Crystal	Space group	Case	lab value	Functional	Remark	Result
Bi3 Ga1 Ge1 Te7	No. 156	-	-	rev-vdW-DF2	-	density 7.258 g/cm³; mean distance to the nearest neighbour 3.012 Å; lattice constant a 4.306 Å; lattice constant c 23.69 Å; mean distance from the Ga site to its 6 nearest neighbours 2.956 Å
indium vanadate	No. 65	-	-	LDA+U	-	theoretical band gap 0.87 eV
C1 Ge7 Si8	No. 5	-	-	r2SCAN	-	electron effective mass 0.28 m_e
Al1 P2 Sc1	No. 156	-	-	LDA	-	lowest optical phonon at the zone centre (negative if imaginary) 69.27 cm⁻¹
Fe2 Pt1 Ru1	No. 123	-	-	PBEsol	-	magnetic moment 0.00 μB/atom
zinc-blende beryllium selenide	-	-	density = 4.315 g/cm³ (sphalerite), a = 5.139 Å (sphalerite, 298 K)	PBEsol	-	density 4.315 g/cm³; mean distance to the nearest neighbour 2.224 Å; lattice constant a 5.135 Å; mean distance from the Se site to its 4 nearest neighbours 2.224 Å
Ge1 N4 Sn1 Zn2	No. 7	+0.75% strain applied along the [001] axis	-	PBE	doubtful: the differences between the cells may be largely numerical noise or rounding	hole mass (harmonic mean over directions) 0.273 m_e
InSe	-	sheet, +3% biaxial strain in its plane	-	HSE06@PBE	-	theoretical band gap 2.30 eV
AuCuPdSn	P3m1	-	-	SevenNet-l3i5 (machine-learned potential)	-	volume 19.4 Å³/atom
Ge3Sn	P-3m1	+0.8% biaxial strain in the (0001) plane	-	SevenNet-l3i5 (machine-learned potential)	-	energy relative to the unstrained cell 0.792 meV/atom; mean in-plane stress, positive in tension 0.607 GPa
Sb2Te3	-	sheet, -1.6% uniaxial strain along a shortest lattice vector	-	PBE	-	lowest optical phonon at the zone centre (negative if imaginary) 44.67 cm⁻¹
Al1 In3 N2 Sb2	No. 25	-2.4% strain along [010], no Poisson relaxation	-	PBEsol	-	density of states within about 0.2 eV of the Fermi level 0.361 states/eV per atom; energy relative to the unstrained cell 5.056 meV/atom; uniaxial stress, positive in tension -2.933 GPa